{"compound": "In3Ga3P2As2Sb2", "space_group": "Pmn21", "system": "2 + 2 superlattice", "method": "r2SCAN", "calculated density [g/cm³]": 5.255, "mean NN distance [angstrom]": 2.511, "lattice parameter a [angstrom]": 4.220, "cell length b [angstrom]": 8.463, "lattice constant c [angstrom]": 17.86, "mean bond length at the In site for 4-fold coordination [angstrom]": 2.665}
{"compound": "Li2SrTaNbO7", "space_group": "P4/mmm, no. 123", "system": "2/2 superlattice", "method": "PBE", "calculated density [g/cm³]": 5.562, "mean NN distance [angstrom]": 2.047, "lattice parameter a [angstrom]": 3.978, "lattice constant c [angstrom]": 18.39, "mean bond length at the Ta site for 6-fold coordination [angstrom]": 2.000, "mean bond length at the Nb site for 6-fold coordination [angstrom]": 1.997}
{"compound": "Mg3AsP", "space_group": "P3m1", "system": "1 + 1 superlattice", "method": "PBEsol", "calculated density [g/cm³]": 2.954, "mean NN distance [angstrom]": 2.622, "lattice parameter a [angstrom]": 4.199, "lattice constant c [angstrom]": 6.583, "mean bond length at the As site for 7-fold coordination [angstrom]": 2.732, "mean bond length at the P site for 7-fold coordination [angstrom]": 2.693}
{"compound": "Ag2CuAl", "space_group": "P4/mmm", "method": "LDA", "calculated density [g/cm³]": 8.864, "mean NN distance [angstrom]": 2.706, "lattice parameter a [angstrom]": 3.922, "lattice constant c [angstrom]": 3.730, "mean bond length at the Ag site for 12-fold coordination [angstrom]": 2.729}
{"compound": "LiGaSeS", "space_group": "P2/m, no. 10", "system": "1/1 superlattice", "method": "PBEsol", "calculated density [g/cm³]": 4.420, "mean NN distance [angstrom]": 2.549, "lattice parameter a [angstrom]": 6.208, "cell length b [angstrom]": 3.627, "lattice constant c [angstrom]": 6.263, "conventional unit-cell parameter β [°]": 90.03}
{"compound": "NbWSe2Te2", "space_group": "P3m1, no. 156", "method": "PBE+D3(BJ)", "calculated density [g/cm³]": 8.462, "mean NN distance [angstrom]": 2.630, "lattice parameter a [angstrom]": 3.456, "lattice constant c [angstrom]": 13.09, "mean bond length at the Se site for 3-fold coordination [angstrom]": 2.568}
{"compound": "GaAlAsP", "space_group": "R3m, no. 160", "system": "4/4 superlattice", "method": "PBE", "calculated density [g/cm³]": 3.787, "mean NN distance [angstrom]": 2.418, "lattice parameter a [angstrom]": 3.975, "lattice constant c [angstrom]": 77.90, "mean bond length at the As site for 4-fold coordination [angstrom]": 2.459, "mean bond length at the P site for 4-fold coordination [angstrom]": 2.410}
{"compound": "RbKNb2O6", "space_group": "Pma2, no. 28", "system": "2/2 superlattice", "method": "PBE", "calculated density [g/cm³]": 4.140, "mean NN distance [angstrom]": 2.082, "lattice parameter a [angstrom]": 5.444, "cell length b [angstrom]": 10.87, "lattice constant c [angstrom]": 5.508, "mean bond length at the K site for 12-fold coordination [angstrom]": 3.169}